Computed values

reaction RuCp2* → Ru(Cp)* + (Cp)* on Ru(0001) precovered with 5.0 O per nm², periodic surface cell of 1.59 square nanometres by harmonic transition-state theory on RPBE//rev-vdW-DF2 (remark: DFT didn't follow the whole path; may be too fast, as any rise to the separated fragments isn't counted) -> log10 of the reaction probability per collision from the gas (300 °C, if the layer doesn't block it) -23.3
reaction MoH2Cp2* → MoH2(cyclo[CCHCHCHCH])(Cp)* + H* on Mo(110) precovered with 11.4 NH per nm², periodic surface cell of 1.75 square nanometres by harmonic transition-state theory on rev-vdW-DF2 (remark: this method missed its lab check on clean surfaces' barriers; the layer rearranges into a higher form than its reference, and a lower one may exist; the barrier may be too low, as DFT didn't follow the whole path; may be too fast, as any rise to the separated fragments isn't counted) -> log10 of the reaction probability per collision from the gas (300 °C, if the layer doesn't block it) -10.0
reaction Rh(acac)(cod)* → Rh(CH3C(O)CHC(CH2)O)(cod)* + H* on Rh(111) precovered with 3.8 NH per nm², 1.57 nm² cell, acac: acetylacetonate, cod: 1,5-cyclooctadiene by harmonic transition-state theory on RPBE//rev-vdW-DF2 (remark: the barrier may be too high, as the path starts above the reactants' lowest state; any barrier to entering the layer is left out; may be too fast, as any rise to the separated fragments isn't counted) -> log10 of the reaction probability per collision from the gas (300 °C, if the layer doesn't block it) -26.1
the reaction Ir(MeCp)(cod)* → Ir(cyclo[CCH2CH2CHCHCH2CH2CH])(MeCp)* + H* on Ir(111) precovered with 1.2 (MeCp) per nm², 1.61 nm² cell, cod: 1,5-cyclooctadiene by harmonic transition-state theory on r²SCAN+rVV10//rev-vdW-DF2 (remark: the same calculation in rev-vdW-DF2 missed its lab check on clean surfaces' barriers; the barrier may be too high, as the path starts above the reactants' lowest state; any barrier to entering the layer is left out; may be too fast, as any rise to the separated fragments isn't counted) -> log10 of the reaction probability per collision from the gas (300 °C, if the layer doesn't block it) 0.0